According to LDA, RuPtZnAl [No. 216] has a DOS within ~0.2 eV of E_F of 0.300 states/eV per atom and an average Fermi velocity of 7.654 10⁵ m/s.
At the LDA level, Mo incorporated on the P sublattice (Mo(P)) in AgCu2PS4 [No. 31] (1 of 4 replaced) (remark: doubtful: it includes the strain energy of another functional's geometry) shows a substitutional energy of 0.07 eV.
According to PET-OMat-S (machine-learned potential), MgScHfFe [P4mm] has an elastic stiffness constant C44 of 42.47 GPa, a Poisson's ratio (Voigt–Reuss–Hill average) of 0.321, a polycrystalline P-wave velocity of 3.811 km s⁻¹, a transverse sound velocity v_t of the polycrystalline aggregate of 1.959 km s⁻¹ and a Debye temperature from elastic wave velocities of 243.2 K.
At the AM05 level, the (110) surface of Sr2Ca [I4/mmm] (5.8 Å film) (remark: doubtful: it includes the strain energy of another functional's geometry) shows a surface formation energy of 0.56 J m-2.
At the GGA-PBEsol level, In2AlAs2Sb [No. 12] shows a length of lattice vector a of 6.780 Å, a lattice parameter b of 3.915 Å, a lattice parameter c of 10.22 Å, a ρ_calc of 6.465 g cm⁻³, a mean nearest-neighbor separation of 2.772 Å and an average distance d_avg from Al to the 6 nearest atoms of 2.657 Å.
According to r²SCAN, Bi incorporated on the Mn sublattice (Bi(Mn)) in Heusler Co2MnGa [No. 225] (1 of 8 replaced) has a length of lattice vector a of 5.755 Å, a ⟨d_NN⟩ (dopant site, 8-fold coordination) of 2.541 Å and a volume change per atom of 4.122 %.
At the PET-OMAD-S (machine-learned potential) level, LISe [No. 166] shows a cell volume per atom of 21.1 Å^3/atom.
At the GGA-PBEsol level, Al substituting for Sn in UAu2Sn [R-3m] (1 in 8) shows a DOS within ~0.4 eV of E_F of 1.717 states/eV per atom, a total magnetization of the cell of 0.000 Bohr magnetons and a largest local magnetic moment (spin contribution) of 2.101 Bohr magnetons.
According to vdW-DF-C09, the (11-20) CoPdNi5 surface [No. 160] (5.0 Å thick) has a DOS within ~0.2 eV of E_F of 1.741 states/eV per atom, a spin polarization ratio near the Fermi energy of -81.33 % and a largest local magnetic moment (spin contribution) of 1.864 Bohr magnetons.
According to GGA-PBEsol, a neutral Cu-site vacancy (V(Cu)) in CuGe [No. 194] (periodic cell with 32 atoms) has a DOS within ~0.4 eV of E_F of 0.325 states/eV per atom.
According to HSE, the (110) thallium hexafluorogermanate surface [No. 225] (12.0 Å thick) has a calculated energy gap of 6.02 eV.
At the BEEF-vdW level, Lu substituting for Ba in 2H-BaNiO3 [P63/mmc] (1 in 6) (remark: doubtful: it includes the strain energy of another functional's geometry) shows a substitutional energy of -0.43 eV.